Calculated properties

We ran DFT-PBEsol on Cs2Na3LiP2 (Pm) and found that its mean atomic volume is 29.4 A^3/atom. When F6SbSc (#148) is calculated with WC, the lowest optical phonon frequency at Γ (imaginary shown as negative) is 91.47 cm⁻¹. When SnSi2 (I41/amd) (+0.8% biaxial strain in the (110) plane) is calculated with DFT-r2SCAN, the mean atomic volume is 24.8 A^3/atom. When CdHgSTe (#25) is calculated with PBEsol0 (remark: doubtful: the run may have ended in a false, metastable or unconverged electronic or spin state), the calculated energy gap is 0.17 eV. We ran DFT-PBEsol on As4BGa3 (#160) and found that its mean atomic volume is 20.3 A^3/atom. Experiment gives RuS2 (Pa-3) a smallest direct gap of 1.85 eV. We ran HSE03 on RuS2 (Pnnm) and found that its calculated smallest direct gap is 2.575 eV. When BaMn2Bi2 (I4/mmm) (at 0.5 GPa) is calculated with r2SCAN+rVV10, the magnetic moment per atom is 0.00 μB per atom. We ran DFT-PBEsol on ReNi2 (Cmcm) (remark: without LO-TO splitting) and found that its highest optical phonon frequency at Γ is 283 cm⁻¹. We ran r2SCAN+SOC on Ac2Te6Tl3Y (#12) and found that its calculated energy gap is 1.31 eV. When Na2LiInBr2Cl4 (P1) (-0.8% uniaxial strain along [100]) is calculated with r2SCAN+D3(BJ)-ATM, the average high-frequency dielectric constant is 2.732 and the isotropically averaged refractive index n(λ → ∞) is 1.653. When In4SSe2Te (#8) is calculated with r2SCAN+D3(BJ), the E_form is -0.62 eV atom⁻¹. In experiments on unstrained MgSiO3 (enstatite, Pbca), the band gap is 8.8 eV (300 K, normal-incidence specular reflectance). When high-pressure clinoenstatite (magnesium metasilicate) (#15) (under biaxial strain of -0.75% in the (001) plane) is calculated with DFT-PBEsol, the calculated energy gap is 4.60 eV. We ran PET-MAD-S 1.6 (machine-learned potential) on InPdSn (#65) and found that its E_form is -0.36 eV atom⁻¹. We ran DD-r2SCANH on BCl3 (P63/m) (at 1 GPa) and found that its calculated smallest direct gap is 8.746 eV. When CaPt3Sc2 (#123) is calculated with HSE12s, the B0 is 101 GPa. We ran DFT-r2SCAN on CsO4Rb2Re (#82) ((001) in-plane biaxial strain of +2.4%, no out-of-plane cell relaxation) and found that its ε(0) is 10.0. We ran DFT-PBEsol on BiSbSc2 (#194) (under biaxial strain of +1.5% in the (0001) plane) (remark: without LO-TO splitting) and found that its highest optical phonon frequency at Γ is 244 cm⁻¹. When AgBr3 (R-3m) is calculated with DFT (LDA) (remark: doubtful: it relaxed to a cell whose proportions differ from the given one's by over 8%), the E_form is -0.45 eV atom⁻¹. We ran SevenNet-0+D3(BJ) (machine-learned potential) on GeScTe3 (#162) (remark: without LO-TO splitting) and found that its highest optical phonon frequency at Γ is 218 cm⁻¹. In experiments on MgTiO3 (R3c), a = 5.077, c = 13.716 Å (LiNbO3-type, quenched from 21 GPa and 1600 °C, measured at ambient pressure, powder X-ray diffraction). In experiments on MgTiO3 (hexagonal, R-3), the density is 4 g/cm³ (approximate). When LiNbO3-type MgTiO3 (R3c) is calculated with DFT-r2SCAN, the lattice parameter a is 5.067 angstrom, the lattice constant c is 13.73 angstrom, the ρ_calc is 3.921 g cm⁻³ and the mean nearest-neighbour (NN) spacing is 1.895 angstrom. When SbBPAs (Pmm2) is calculated with MS-PBEl, the E_form is 0.10 eV atom⁻¹. When InTi (#123) is calculated with DFT (LDA), the DOS within ~0.2 eV of EF is 0.781 states/eV per atom and the Fermi-surface average of vF is 3.714 10⁵ m/s. We ran rVV10 on HfZrSnSe6 (P312) (remark: without LO-TO splitting) and found that its highest optical phonon frequency at Γ is 217 cm⁻¹. We ran DFT-HSE06 on Be2CdSSe2 (Cmc21) and found that its mean atomic volume is 19.3 A^3/atom.